{"formula": "AuCu3-type Pd₃Lu", "xc": "r²SCAN", "unscreened Drude plasma energy [eV]": 4.95, "energy of the lowest-lying plasmon [eV]": 10.20, "solar energy absorption of an opaque layer [%]": 51, "luminous transmittance of a 10 nm thick film [%]": 24, "mean imaginary part of the interband dielectric function from 800 to 2500 nm": 7.7}
{"formula": "tetragonal ScBaSb", "sg": "P4/nmm, no. 129", "xc": "r2SCAN+rVV10", "unscreened Drude plasma energy [eV]": 1.81, "lowest principal unscreened plasma frequency [eV]": 1.69, "energy of the lowest-lying plasmon [eV]": 10.93, "solar energy absorption of an opaque layer [%]": 67, "luminous transmittance of a 10 nm thick film [%]": 57, "hyperbolic spectral bandwidth Δ(ħω) [eV]": 0.00}
{"formula": "orthorhombic PtRh₃Ru₂", "sg": "Cmcm, no. 63", "xc": "r²SCAN", "unscreened Drude plasma energy [eV]": 5.83, "lowest principal unscreened plasma frequency [eV]": 4.86, "energy of the lowest-lying plasmon [eV]": 9.51, "negative of the ratio of the real to the imaginary part of the permittivity at 633 nm": 0.96, "solar energy absorption of an opaque layer [%]": 19, "luminous transmittance of a 10 nm thick film [%]": 10}
{"formula": "tetragonal GaRh₄La₂P₃", "sg": "P4̄m2, no. 115", "xc": "r²SCAN", "unscreened Drude plasma energy [eV]": 3.32, "lowest principal unscreened plasma frequency [eV]": 1.92, "energy of the lowest-lying plasmon [eV]": 16.25, "negative of the ratio of the real to the imaginary part of the permittivity at 633 nm": 0.02, "solar energy absorption of an opaque layer [%]": 47, "luminous transmittance of a 10 nm thick film [%]": 35}